HSE12 predicts that the point defect Sb_{Te} (site 3 of 5) in a sheet of In₂Ga₄Te₅Se (on 1 of 15 sublattice sites) (remark: doubtful) has a valence band maximum below the vacuum level of 5.80 eV. DFT-r2SCAN predicts that the (0001) surface of Fe3As (space group P63/mmc) (6.3 Å film) has an average nearest-neighbor distance of 2.564 Å, a slab thickness between the outermost nuclei of 4.735 Å and a shortest nearest-neighbor distance of 2.509 Å. PBEsol+D3(BJ) gives CaSnHgO₂Cl₂ (space group Cm) a theoretical Eg of 2.12 eV. OFR2 predicts that TaIr2RuSi2 (space group I4mm) has a formation energy per atom of -0.59 eV atom⁻¹. DFT-r2SCAN gives the (110) surface of Rh3CoGa4 (space group P4/mmm) (6.3 Å film) a net spin moment of 0.13 μ_B/atom. DFT (LDA) predicts that the (112̄0) face of Zr₄GeC₂As (space group P6̄m2) (8.4 Å thick) (remark: doubtful: it includes the strain energy of another functional's geometry) has a surface energy per unit area of 2.21 J m⁻². TPSS predicts that Ba2CaBiO6 (space group R-3) has an electronic DOS in a window of about ±0.4 eV centered on the Fermi energy of 0.821 states/eV per atom. rVV10 predicts that Sb substituting for Te in Mg2TeCl2 (space group R-3m) (14.3% Sb) (remark: doubtful: the moment doesn't fit the electron count, so bands are partly filled on this k-mesh) has a total spin moment per cell of 0.556 μB and a maximum spin magnetic moment on a single atom of 0.123 μB. DFT-r2SCAN predicts that CdZnSn₂As₄ (space group I4̄) has a cell parameter a of 5.995 Å, a cell parameter along the c axis of 11.94 Å, a volumetric mass density of 5.535 g cm⁻³, an average nearest-neighbor distance of 2.537 Å and a mean interatomic distance between tin and its 4 nearest neighbouring atoms of 2.627 Å. TASK gives the (110) surface of MgCuP (space group F-43m) (6.1 Å film) an EA of 2.74 eV. MS-B86bl gives the point defect v_{Nb}⁰ in Nb₂Al (space group I4/mcm) (supercell of 24 atoms, under niobium-rich conditions) a formation energy E_f of 3.01 eV. PET-OMAD-S (machine-learned potential) predicts that the point defect Cu_{Pt}⁰ (11-fold site) in Pt₅CuP (space group P4/mmm) (28-atom supercell, referenced to the pure elements) has a formation energy E_f of 0.15 eV. AM05 gives SrMgP₂O₇ (space group C2) a theoretical Eg of 5.07 eV. DFT-PBEsol gives F substituting for O (next to 1 Hf and 2 Zr) in HfZr2TiO8 (space group C2/m) (1 in 24) (remark: doubtful: the cell isn't fully relaxed) a substitution energy E_sub of 0.62 eV. r2SCAN+rVV10 gives the point defect Hg_{As}⁰ in Cs₂K₂HgAs₂ (space group R3̄m) (28-atom host supercell) a total spin moment per cell of 1 μB and a maximum spin magnetic moment on a single atom of 0.065 μB. DFT-r2SCAN gives MgCu₅ (space group R32) a cell parameter a of 4.505 Å and a cell parameter along the c axis of 12.69 Å. PBEsol+DMFT predicts that LaNi₂GeN (space group Cmcm) has a maximum dynamically screened moment of a d shell in the paramagnetic state of 0.081 μB, a largest instantaneous d-shell moment m_inst of 1.057 μB and a quasiparticle mass enhancement of 1.330. r2SCAN+rVV10 gives the point defect Ti_{Zn}⁰ in ZnTiN₂ (space group I4̄2d) (40-atom supercell, referenced to the pure elements) a formation energy E_f of -1.42 eV. vdW-DF2 gives the (100) surface of CdHg4SSe4 (space group I-4m2) (4.3 Å film) (remark: doubtful: it includes the strain energy of another functional's geometry) a surface energy per unit area of 0.19 J m⁻². DFT-r2SCAN gives the (100) face of Pb₄SnSSe₄ (space group I4/m) (14.3 Å thick) a theoretical minimum direct band gap of 0.585 eV. DFT-r2SCAN predicts that Ta₂NbW₂Mo₄ (space group C2/m) has a mean atomic volume of 16.4 A^3/atom. DFT-HSE06 predicts that the point defect Ca_{Mn}⁰ in Ca₂MnWN₄ (space group Pmn2₁) (32-atom host supercell) has a theoretical width of the largest electronic gap close to EF of 2.810 eV, a theoretical HOMO-LUMO gap of 2.810 eV, a total spin moment per cell of 5 μB and a maximum spin magnetic moment on a single atom of 4.172 μB. DFT-PBEsol predicts that a (100) film of LaZn2GaAl (about 10 Å thick ({100} on the underlying tetragonal axes)) has a cell parameter a of 4.215 Å, a b-axis length of 10.79 Å, an average nearest-neighbor distance of 2.654 Å and a vertical distance between the top and bottom atoms of 8.697 Å. DFT-HSE06 gives the point defect v_{K}⁰ in CsKSb₃ (space group Fmmm) (30-atom supercell, referenced to the pure elements) (remark: doubtful: it includes the strain energy of another functional's geometry) a formation energy E_f of 2.03 eV.